First-principles data

Sr2ZnMoO6 (#87), (101) surface plane, half a plane of Zn termination above O, from the bulk band edges | DFT-r2SCAN | electron affinity 2.70 eV
δ-GeS2, Al replacing Ge (AlGe) | DFT-HSE06 (remark: further charges may be stable) | transition level above valence band (+1/0) 0.12 eV | transition level below conduction band (+1/0) 3.24 eV | transition level above valence band (0/-1) 0.74 eV | transition level below conduction band (0/-1) 2.61 eV
rutile (TiO2), F-vacancy pair (FO–VTi) | DFT-r2SCAN (remark: sensitive to the host's soft mode; the host may rearrange around F_O–v_Ti(+1); F_O–v_Ti can rearrange into a lower defect) | transition level above valence band (+1/-3) 0.31 eV
SrAgGa (#187), (11-22) surface plane, half a plane of SrAgGa termination above SrAgGa | DFT-r2SCAN | surface energy 0.73 J/m2
vacancy-ordered double perovskite Cs2PtCl6 (Fm-3m), (110) surface, ending in 2 Cl over Cs2PtCl2, from the bulk band edges | DFT-HSE06 | electron affinity 4.75 eV
AlNb0.5Ta0.5O4 (C2/m), random alloy | DFT-HSE06 | theoretical band gap with spin-orbit coupling 5.27 eV | theoretical least direct gap 5.58 eV | theoretical gap bowing 0.76 eV
TlEuMo2O8 (#126), (201) surface plane, O (out of Mo2O2) termination above Tl (out of TlEu), O, half a plane of Mo2O2, O, O, Eu (out of TlEu), O, O, O, Mo2O (out of Mo2O2) and O | DFT-r2SCAN | surface energy 0.40 J/m2
MgSnP2 (#122), Mg-on-Sn antisite defect (MgSn) | r²SCAN with HSE06 band edges (remark: further charges may be stable) | unpaired electrons (charge -1) 1 | unpaired electrons (charge -2) 0.00
SrMg3TiN4 (I41/a), Ti on Mg's site, site 16f at 0.02 0.41 0.06 | DFT-HSE06 | transition level above valence band (+2/+1) 2.75 eV | transition level below conduction band (+2/+1) 0.84 eV | transition level above valence band (+1/0) 3.12 eV | transition level below conduction band (+1/0) 0.47 eV | transition level above valence band (0/-1) 3.30 eV | transition level below conduction band (0/-1) 0.29 eV
MgInCr4Se8 (F-43m), (111) surface, ending in Cr over Mg and, on the other side, ending in In over 3 Se | DFT-r2SCAN | mean surface energy 0.61 J/m² | mean tensile surface stress averaged over directions 0.0 N/m
bixbyite In2O3 (#206), Al-Zn pair (AlIn–ZnIn) | DFT-r2SCAN | binding energy (positive if they attract) (Al_In(0) + Zn_In(0) → Al_In–Zn_In(0)) 0.02 eV | binding energy (positive if they attract) (Al_In(0) + Zn_In(-1) → Al_In–Zn_In(-1)) 0.00 eV
La2MgZnSe5 (#36), (010) surface plane, Se termination above Se, from the bulk band edges | DFT-r2SCAN | electron affinity 4.56 eV
CaZnSi2O6 clinopyroxene, (11-1) surface plane, Si termination above 2 O, from the bulk band edges | DFT-r2SCAN | ionization potential 7.01 eV
SbAsSe3 (#62), As self-interstitial (As_{i}), in the growth limit that most favours this defect | r²SCAN+rVV10 with HSE06 band edges (remark: further charges may be stable) | formation energy with Fermi level at valence band top (charge +3) -0.37 eV | formation energy with Fermi level at valence band top (charge +1) 1.23 eV
Cd4SeS3 (#31), N replacing S (NS), on the 2a site, fractional coordinates 0, 0.83, 0.11 | r²SCAN+rVV10 with HSE06 band edges | zero phonon line (electron capture at charge 0) 1.43 eV | relaxation energy (electron capture at charge 0) 0.30 eV | mean phonon energy (electron capture at charge 0) 24 meV | lower bound on the Huang Rhys factor (electron capture at charge 0) 12.6 | classical barrier to nonradiative capture (electron capture at charge 0) 1.03 eV | emission peak if radiative (electron capture at charge 0) 1.12 eV
vulcanite CuTe (Pmmn) | r²SCAN+rVV10 | nearest neighbours (Cu–Te) 2.59 Å